{"compound": "Ag2GeS4Zn(010) surface", "space_group": "Pmn21, #31", "system": "film thickness 13.9 Å", "method": "HSE06", "surface energy per unit area [J/m2]": 0.2}
{"compound": "C2InNb4Ni(11-20) surface", "space_group": "P-6m2, #187", "system": "film thickness 7.8 Å", "method": "SG4", "remark": "doubtful: it includes the strain energy of another functional's geometry", "surface energy per unit area [J/m2]": 2.7}
{"compound": "IrSiTe(001) surface", "space_group": "P21/c, #14", "system": "film thickness 8.7 Å", "method": "WC", "remark": "doubtful: it includes the strain energy of another functional's geometry", "surface energy per unit area [J/m2]": 1.3}
{"compound": "CoNiSnZr(110) surface", "space_group": "F-43m, #216", "system": "film thickness 6.6 Å", "method": "HSE06", "remark": "doubtful: it includes the strain energy of another functional's geometry", "surface energy per unit area [J/m2]": 1.6}
{"compound": "SrSnO3 (strontium stannate)", "space_group": "Cmcm, #63", "system": "(110) facet, film thickness 9.2 Å", "method": "rigid-ion Morse (force field)", "surface energy per unit area [J/m2]": 1.5}
{"compound": "Ge4Ru2Y3(010) surface", "space_group": "C2/m, #12", "system": "film thickness 6.4 Å", "method": "HSE06", "remark": "doubtful: it includes the strain energy of another functional's geometry", "surface energy per unit area [J/m2]": 1.6}
{"compound": "AsCuMg(10-10) surface", "space_group": "P63mc, #186", "system": "film thickness 7.1 Å", "method": "HSE06", "remark": "doubtful: it includes the strain energy of another functional's geometry", "surface energy per unit area [J/m2]": 1.0}
{"compound": "Pd5Ni", "space_group": "P4/mmm", "system": "(101) surface, 7.9 Å film", "method": "HISS", "remark": "doubtful: it includes the strain energy of another functional's geometry", "surface energy per unit area [J/m2]": 1.3}
{"compound": "Ga4NP2Sb(11-20) surface", "space_group": "P3m1, #156", "system": "film thickness 3.8 Å", "method": "r2SCAN+D3(BJ)-ATM", "surface energy per unit area [J/m2]": 0.3}
{"compound": "MgZn2O3", "space_group": "Cc", "system": "(010) surface, 9.6 Å film", "method": "rigid-ion Morse (force field)", "surface energy per unit area [J/m2]": 1.3}
{"compound": "CoFePt(110) surface", "space_group": "I4mm, #107", "system": "film thickness 7.6 Å", "method": "PBEsol", "surface energy per unit area [J/m2]": 2.5}
{"compound": "CaNiPN", "space_group": "P4/nmm", "system": "(100) surface, 7.2 Å film", "method": "HSEsol", "remark": "doubtful: it includes the strain energy of another functional's geometry", "surface energy per unit area [J/m2]": 1.4}